First-principles data

We ran B2GP-PLYP-D3(BJ)//ωB97X-D3(BJ) on the gas-phase dissociative electron attachment e⁻ + SiH2(NMe2)2 → SiH2(NMe2) + NMe2⁻ (remark: not checked against measurements) and found that its reaction threshold energy from thermochemistry at 0 K is 3.47 eV.
We ran r2SCAN-D4//ωB97X-D3(BJ) on the reactant-side complex (gas-phase insertion, MoOCl3 + SiCl2 → MoO(SiCl3)Cl2) (doublet state) (remark: not checked against measurements) and found that its H(298 K) − ΣH(free reactants, 298 K) is -71.6 kJ mol⁻¹.
We ran HSE06 on r2SCAN geometries on aluminum-doped silicon (Fd-3m) with a substitutional dopant concentration of 3.9×10²⁰ cm⁻³ (0.781 at.%) (periodic charge-neutral doping, pristine r2SCAN lattice constants, SOC not included) (remark: not checked against measurements) and found that its E_V(doped) − E_V(undoped) with the host cores aligned is 0.100 eV, its band-unfolding weight of the VBM state is 92 %, its Al character at the top of the valence band is 2.6 %, its doping-induced conduction band edge shift (aligned at the host cores) is 0.026 eV, its CBM spectral weight is 99 % and its Al-projected weight of the conduction-band edge is 0.4 %.
We ran B2GP-PLYP-D3(BJ)//ωB97X-D3(BJ) on the gas-phase dissociative electron attachment e⁻ + VMe3 → VMe2 + CH3⁻ (remark: not checked against measurements) and found that its reaction threshold energy from thermochemistry at 0 K is 2.27 eV.